MeSO3H adsorbed on amorphous SiO2 with 4.1 Si-CH3 per nm², coverage 0.69 per nm², intact | r2SCAN+rVV10 (remark: one small patch, and a learned potential made the glass) | deformation energy of the surface: 0.10 eV | deformation energy of the adsorbate: 0.09 eV | interaction energy of the deformed adsorbate and surface: -0.96 eV | nonlocal dispersion term of the adsorption energy: -0.40 eV